Calculated properties

Formula, Case, Functional, Remark, "W 4f7/2 binding energy (referenced to the Fermi level, calibrated to one measured line) [eV]", W 4f7/2 binding energy shift relative to the substrate peak [eV]
W(110)-(2×1) with 0.5 ML of O in threefold hollow sites, "surface W atom (bonded to O and 10 W, and to O of the adsorbate; 1.0 Å below the adsorbate-free surface's top heavy atom; one of 2 alike) beside the adsorbed product of the step MoO2Cl2 → MoO2Cl* + Cl*, at a coverage of 0.88/nm²", RPBE ΔSCF on r2SCAN+rVV10 geometries, "its lab check passed, but had no case like this; the product may have lower forms", 31.76, 0.37